Simulation summary

BiCa$_{2}$F in P4/nmm | DFT (r2SCAN) | formation energy relative to the convex hull: 63 meV atom⁻¹ | cohesive energy: 4.03 eV per atom | ρ$_{calc}$: 5.28 g/cc | ΔE$_{f}$ with SOC: -2.181 eV per atom